Simulation summary

Q: What does HSE06 give for Pt₂CoAl₃ (P4/mmm)?
A: The ΔHf is -0.9 eV per atom.

Q: What does SCAN give for CaZn₂Ge₂ (C2/m) (remark: doubtful: it includes the strain energy of another functional's geometry)?
A: The ΔHf is -0.4 eV per atom.

Q: What does PBEsol give for TiGa₂Al (I4/mmm)?
A: The ΔHf is -0.4 eV per atom.

Q: What does HSE06 give for RhAl₃S₆ (R3̄)?
A: The ΔHf is -1.0 eV per atom.

Q: What does LDA give for Ti₂NbAl₅ (I4/mmm)?
A: The ΔHf is -0.4 eV per atom.

Task: estimate the r2SCAN result for Ti₂Pd₃ (C2/m).
Answer: ΔHf -0.6 eV per atom

Q: What does r2SCAN+rVV10 give for YAlI₄ (C2/m)?
A: The ΔHf is -1.3 eV per atom.

Q: What does PBEsol give for HfTi₄VN₆ (P3m1)?
A: The ΔHf is -1.8 eV per atom.

Q: What does r2SCAN+rVV10 give for Ti₃CuAl₂ (P2/m) (remark: doubtful: it includes the strain energy of another functional's geometry)?
A: The ΔHf is -0.3 eV per atom.

Q: What does r2SCAN+D4 give for Ba₂SeS₂ (Cmc2₁)?
A: The ΔHf is -1.9 eV per atom.

Q: What does rev-vdW-DF2 give for Sr₂MgZnN (P4/mmm)?
A: The ΔHf is -0.4 eV per atom.

Task: estimate the SevenNet-0 (machine-learned potential) result for BaMg₃S₄ (P6₃/mmc).
Answer: ΔHf -1.5 eV per atom

Task: estimate the PBEsol result for Hf₄Ge₄SeS₃ (I4mm).
Answer: ΔHf -1.1 eV per atom

Q: What does MACE-MPA-0 (machine-learned potential) give for Ba₂CdGa₂O₆ (C2/m)?
A: The ΔHf is -2.1 eV per atom.

Task: estimate the LAK result for La₂Ni₂GeP (P6̄m2).
Answer: ΔHf -0.9 eV per atom

Task: estimate the PBEsol result for RbBaCO₃F (P6̄m2).
Answer: ΔHf -2.5 eV per atom

Q: What does r2SCAN+rVV10 give for Pb4Te2BrCl3 (Cm)?
A: The ΔHf is -1.0 eV per atom.

Task: estimate the PBEsol result for MgLu₃N (Pm3̄m).
Answer: ΔHf -0.8 eV per atom

Task: estimate the optB88-vdW result for Ti₂SSeTe₂ (Pm).
Answer: ΔHf -1.1 eV per atom

Task: estimate the MS0 result for PSeCl (P3m1) (remark: doubtful: it includes the strain energy of another functional's geometry).
Answer: ΔHf -0.1 eV per atom

Q: What does MACE-MPA-0 (machine-learned potential) give for Sr₂CdSn₃ (Cm)?
A: The ΔHf is -0.5 eV per atom.

Q: What does PBEsol give for KRbRuS₂Cl₄ (I4̄m2)?
A: The ΔHf is -0.9 eV per atom.

Task: estimate the HSE06 result for TaAuCuZn (F4̄3m).
Answer: ΔHf 0.1 eV per atom

Q: What does r2SCAN give for BaMgGa₃ (I4̄m2)?
A: The ΔHf is -0.5 eV per atom.